DFT results

a-Hf₀.₃₇Al₀.₃₃Sc₀.₃O₁.₆₈₅ by r2SCAN+rVV10 (remark: a learned potential made the glass; this method failed its lab check; its conductivities tend to be low) => κAF(300 K) 0.949 W/(m K), thermal diffusivity coefficient at 300 K 0.376 mm²/s
a-Ge₁₉S₄₅Sb₂₀Te₁₆ by r2SCAN+rVV10 (remark: a learned potential made the glass) => density 4.109 g/cm3, modulus of elasticity 18.150 GPa, mean coordination number ⟨r⟩ 2.597, mean bond distance 2.469 Å, formation energy per atom (E_form) -0.168 eV atom⁻¹
a-Ge₃₇Sb₁₇Te₄₆ by a learned potential => density 5.610 g/cm3, number of atoms per unit volume 31.790 atoms/nm³, average coordination 3.182
a-In₀.₆₂Zn₀.₂₅Si₀.₁₃O₁.₄₄ by r2SCAN+rVV10 (remark: a learned potential made the glass) => harmonic phonon specific heat at 500 K 0.476 J g⁻¹ K⁻¹, harmonic phonon specific heat at 600 K 0.492 J g⁻¹ K⁻¹
a-Si₀.₆₂B₀.₃₁Al₀.₀₇O₁.₈₁ by r2SCAN with HSE06's shift (remark: a learned potential made the glass) => theoretical Tauc gap energy ET 7.892 eV, n(633 nm) 1.464
a-Nb₀.₆Ti₀.₁₉Hf₀.₁₃Zr₀.₀₈O₂.₃ by r2SCAN+rVV10 (remark: a learned potential made the glass; this method failed its lab check; its conductivities tend to be low) => Allen–Feldman thermal conductivity κAF at T = 100 K 0.410 W/(m K), Allen–Feldman thermal conductivity κAF at T = 150 K 0.575 W/(m K), Allen–Feldman thermal conductivity κAF at T = 200 K 0.695 W/(m K), Allen–Feldman thermal conductivity κAF at T = 250 K 0.782 W/(m K), Allen–Feldman thermal conductivity κAF at T = 400 K 0.930 W/(m K), Allen–Feldman thermal conductivity κAF at T = 500 K 0.978 W/(m K)
a-B–N–H (49 at.% B, 21 at.% N and 30 at.% H, mass density 2.272 g cm⁻³) by r2SCAN+rVV10 (remark: a learned potential made the glass) => pressure 9.7 GPa
amorphous B52H23N15Si10 at 2.345 g/cm³ by r2SCAN+rVV10 (remark: a learned potential made the glass) => site-averaged B Born charge 0.30 e, site-averaged H Born charge -0.25 e, site-averaged N Born charge -2.60 e, site-averaged Si Born charge 2.92 e